Computed values

Mg$_{3}$Zr [P4/nmm] / r2SCAN / absorption cross section per unit volume of a small sphere in water from 400 to 700 nm 11 μm²/μm³ / absorption cross section per unit volume of a small sphere in water from 700 to 1350 nm 2.1 μm²/μm³
Fe2Co [I4/mmm] / r2SCAN / absorption cross section per unit volume of a small sphere in water from 400 to 700 nm 15 μm²/μm³ / absorption cross section per unit volume of a small sphere in water from 700 to 1350 nm 5.9 μm²/μm³
Hf$_{4}$AuSb [C2/m] / r2SCAN / absorption cross section per unit volume of a small sphere in water from 400 to 700 nm 13 μm²/μm³ / absorption cross section per unit volume of a small sphere in water from 700 to 1350 nm 4.6 μm²/μm³
La$_{4}$ScTe$_{5}$ [I4/mmm] / r2SCAN+rVV10 / absorption cross section per unit volume of a small sphere in water from 400 to 700 nm 16 μm²/μm³ / absorption cross section per unit volume of a small sphere in water from 700 to 1350 nm 23 μm²/μm³
Y$_{4}$GaTe$_{2}$S [P2/m] / r2SCAN+rVV10 / absorption cross section per unit volume of a small sphere in water from 400 to 700 nm 19 μm²/μm³ / absorption cross section per unit volume of a small sphere in water from 700 to 1350 nm 10 μm²/μm³
AuSn$_{3}$P$_{2}$ [I4/mmm] / r2SCAN / absorption cross section per unit volume of a small sphere in water from 400 to 700 nm 8.5 μm²/μm³ / absorption cross section per unit volume of a small sphere in water from 700 to 1350 nm 2.8 μm²/μm³
LaAuZn$_{2}$In [I$\bar{4}$m2] / r2SCAN / absorption cross section per unit volume of a small sphere in water from 400 to 700 nm 22 μm²/μm³ / absorption cross section per unit volume of a small sphere in water from 700 to 1350 nm 6.8 μm²/μm³
LaMgPd$_{2}$In$_{4}$ [Amm2] / r2SCAN / absorption cross section per unit volume of a small sphere in water from 400 to 700 nm 15 μm²/μm³ / absorption cross section per unit volume of a small sphere in water from 700 to 1350 nm 4.7 μm²/μm³
Zr$_{4}$Cu$_{3}$P$_{8}$ [P$\bar{4}$m2] / r2SCAN / absorption cross section per unit volume of a small sphere in water from 400 to 700 nm 13 μm²/μm³ / absorption cross section per unit volume of a small sphere in water from 700 to 1350 nm 4.6 μm²/μm³
SrCaPt [Pnma] / r2SCAN / absorption cross section per unit volume of a small sphere in water from 400 to 700 nm 35 μm²/μm³ / absorption cross section per unit volume of a small sphere in water from 700 to 1350 nm 5.1 μm²/μm³
Ni2RhSb [P4/mmm] / r2SCAN / absorption cross section per unit volume of a small sphere in water from 400 to 700 nm 14 μm²/μm³ / absorption cross section per unit volume of a small sphere in water from 700 to 1350 nm 2.8 μm²/μm³
VIr2Pt [P4/mmm] / r2SCAN / absorption cross section per unit volume of a small sphere in water from 400 to 700 nm 6.3 μm²/μm³ / absorption cross section per unit volume of a small sphere in water from 700 to 1350 nm 3.2 μm²/μm³
Y4BiSe3 [Cmmm] / r2SCAN+rVV10 / absorption cross section per unit volume of a small sphere in water from 400 to 700 nm 20 μm²/μm³ / absorption cross section per unit volume of a small sphere in water from 700 to 1350 nm 15 μm²/μm³
Ag2ZnGaS4 [I-4] / r2SCAN / absorption cross section per unit volume of a small sphere in water from 400 to 700 nm 2.9 μm²/μm³ / absorption cross section per unit volume of a small sphere in water from 700 to 1350 nm 15 μm²/μm³
Hf$_{2}$InB [R$\bar{3}$m] / r2SCAN / absorption cross section per unit volume of a small sphere in water from 400 to 700 nm 14 μm²/μm³ / absorption cross section per unit volume of a small sphere in water from 700 to 1350 nm 6.6 μm²/μm³
LaMgAg$_{4}$ [F$\bar{4}$3m] / r2SCAN / absorption cross section per unit volume of a small sphere in water from 400 to 700 nm 25 μm²/μm³ / absorption cross section per unit volume of a small sphere in water from 700 to 1350 nm 4.5 μm²/μm³